Computed values

Ir4Zn3Si (I4/mmm), Cu substituting for Zn (14-fold site), 1 in 12 by HSE06 => substitution energy 1.15 eV
r-TiAl2 by r2SCAN+SOC => density of states within about 0.4 eV of the Fermi level 0.418 states/eV per atom
potassium strontium zinc selenide (K2SrZn2Se4) (C2/m, monoclinic) by HSE03 => calculated band gap 2.35 eV
barium indium antimonide (BaIn2Sb) (P4mm, tetragonal), Ge_In defect, site fraction 1/16 by vdW-DF (remark: doubtful: it includes the strain energy of another functional's geometry) => substitution energy 0.66 eV
RuPb2 intermetallic (I4/mcm, tetragonal) by HSE06 => formation energy 0.19 eV per atom
La2Rh2Au intermetallic (P4/mbm, tetragonal) by HSE06 => density of states within about 0.4 eV of the Fermi level 0.488 states/eV per atom
bismuth vanadium oxide (BiVO4) (C2, monoclinic), (100) facet, 6.3 Å thick layer by AM05 => calculated smallest direct gap 3.176 eV
Cs2SnBrCl3I2 (Fmm2) by SCAN+rVV10 (remark: doubtful: it includes the strain energy of another functional's geometry) => energy of mixing from Cs2SnBr4I2 and Cs2SnCl4I2 in the I4/mmm structure 2.606 meV/atom